Simulation summary

formula, case, method, remark, result
amorphous gallium zinc oxide with an atomic Ga:Zn ratio of 2:1, "Ga atom (bonded to 5 O; to 4 O without the defect; 3.47 Å from the defect) at interstitial H (charge -1; as a hydroxyl; nearest metals Zn at 2.4 Å, Ga at 2.4 Å, Ga at 2.4 Å, Zn at 2.5 Å and Ga at 2.6 Å)", HSE06 on r2SCAN geometries, such values missed their lab check; a learned potential made the glass; metals trap two of the electrons; includes a lasting rearrangement of the glass, ⁷¹Ga quadrupolar coupling constant C_Q 13.6 MHz
"In-Ga-Zn oxide (amorphous, 2:3:1 metal atomic ratio)", "Ga atom (bonded to 4 O; 3.07 Å from the defect) at an O vacancy with one H 2.0 Å away (charge -1; as H on metal; the missing O was bonded to 1 In and 2 Ga; the metals nearest to the vacant site are In at 1.5 Å, Ga at 2.0 Å, Ga at 2.6 Å, Zn at 3.3 Å and Ga at 3.4 Å)", HSE06 on r2SCAN geometries, "such values missed their lab check; a learned potential made the glass; it may ionize in a larger cell; metals trap two of the electrons, and in HSE06 such forms are almost never as stable as charge +1", ⁷¹Ga quadrupolar coupling constant C_Q -21.6 MHz
amorphous Ga2O3, "Ga atom (bonded to 4 O; 2.60 Å from the defect) at interstitial H (charge -1; as H on metal; nearest metals Ga at 1.5 Å, Ga at 2.6 Å, Ga at 3.4 Å, Ga at 3.4 Å and Ga at 3.5 Å)", r²SCAN, such values missed their lab check; a learned potential made the glass; usually not the lowest form at this charge, ⁷¹Ga quadrupolar coupling constant C_Q -19.7 MHz; EFG asymmetry parameter η 0.63
amorphous indium gallium oxide with an atomic In:Ga ratio of 1:5, "Ga atom (bonded to 5 O; 3.45 Å from the defect) at interstitial H (charge -1; as H on metal; nearest metals Ga at 1.5 Å, Ga at 2.6 Å, Ga at 2.7 Å, In at 2.8 Å and Ga at 3.1 Å)", HSE06 on r2SCAN geometries, "such values missed their lab check; a learned potential made the glass; usually not the lowest form at this charge; includes a lasting rearrangement of the glass; the sign means little, as η is near 1", ⁷¹Ga quadrupolar coupling constant C_Q 17.1 MHz
amorphous gallium zinc oxide with an atomic Ga:Zn ratio of 5:1, "Ga atom (bonded to 4 O at 1.81 to 1.85 Å) (the 3rd highest in coupling of 3 such), undefected host, quenched structure no. 6", r2SCAN with semicore states, such values missed their lab check; a learned potential made the glass, ⁷¹Ga quadrupolar coupling constant C_Q -15.8 MHz
amorphous indium gallium oxide with an atomic In:Ga ratio of 1:2, "Ga atom (bonded to 5 O; to 4 O without the defect; 2.69 Å from the defect) at an O vacancy holding one H (charge +1; as H on metal; the missing O was bonded to 3 Ga; nearest metals Ga at 1.9 Å, Ga at 2.3 Å, Ga at 2.7 Å, Ga at 2.9 Å and Ga at 2.9 Å)", r²SCAN, such values missed their lab check; a learned potential made the glass, ⁷¹Ga quadrupolar coupling constant C_Q 20.4 MHz; EFG asymmetry parameter η 0.59
amorphous gallium zinc oxide with an atomic Ga:Zn ratio of 1:1, "Ga atom (bonded to 4 O; 2.71 Å from the defect) at interstitial H (charge -1; as H on metal; nearest metals Ga at 1.6 Å, Zn at 1.7 Å, Zn at 2.7 Å, Ga at 2.7 Å and Ga at 3.2 Å)", HSE06 on r2SCAN geometries, such values missed their lab check; a learned potential made the glass; usually not the lowest form at this charge; includes a lasting rearrangement of the glass, ⁷¹Ga quadrupolar coupling constant C_Q -17.2 MHz
"In-Ga-Zn oxide (amorphous, 1:4:1 metal atomic ratio)", "Ga atom (bonded to 4 O; 2.25 Å from the defect) at interstitial H (charge +1; as a hydroxyl; nearest metals Ga at 2.2 Å, Zn at 2.4 Å, Ga at 2.7 Å, In at 2.8 Å and In at 2.9 Å)", r²SCAN, such values missed their lab check; a learned potential made the glass, ⁷¹Ga quadrupolar coupling constant C_Q 12.4 MHz; EFG asymmetry parameter η 0.86
amorphous gallium zinc oxide with an atomic Ga:Zn ratio of 1:2, "Ga atom (bonded to 4 O; 3.84 Å from the defect) at an O vacancy with one H 2.8 Å away (charge -1; as H on metal; the missing O was bonded to 3 Ga; the metals nearest to the vacant site are Ga at 1.5 Å, Ga at 1.6 Å, Ga at 2.5 Å, Zn at 3.3 Å and Zn at 3.7 Å)", HSE06 on r2SCAN geometries, "such values missed their lab check; a learned potential made the glass; metals trap two of the electrons, and in HSE06 such forms are almost never as stable as charge +1", ⁷¹Ga quadrupolar coupling constant C_Q 24.2 MHz
amorphous In-Ga oxide (In:Ga = 2:1), "Ga atom (bonded to 5 O; 3.14 Å from the defect) at interstitial H (charge -1; as H on metal; nearest metals Ga at 1.7 Å, In at 2.2 Å, In at 2.8 Å, Ga at 2.9 Å and Ga at 3.1 Å)", LAK on r2SCAN geometries, "such values missed their lab check; a learned potential made the glass; the structure isn't a minimum in HSE06; usually not the lowest form at this charge; the sign means little, as η is near 1", ⁷¹Ga quadrupolar coupling constant C_Q -10.2 MHz
"In-Ga-Zn oxide (amorphous, 3:2:1 metal atomic ratio)", "Ga atom (bonded to 4 O at 1.84 to 1.88 Å), undefected host, quenched structure no. 5", r2SCAN with semicore states, such values missed their lab check; a learned potential made the glass, ⁷¹Ga quadrupolar coupling constant C_Q 10.7 MHz